Simulation summary

Q: What does HSE give for the Sc_Hf–Ti_Hf pair in HfO₂ in Pca2₁ (charge 0, spin 1/2, about C1 symmetry, nucleus: Ti with 7 O at 1.98 to 2.28 Å, part of the defect, 2.03 Å from the atom with the most spin) (remark: transition-metal guests' couplings missed their lab check; a lower, rearranged state exists; much of the isotropic part may be the PAW potential's error; the electron may be partly the host's own; the orbital term is left out, and may be large)?
A: The ⁴⁷Ti isotropic hyperfine coupling constant is 4.20 MHz.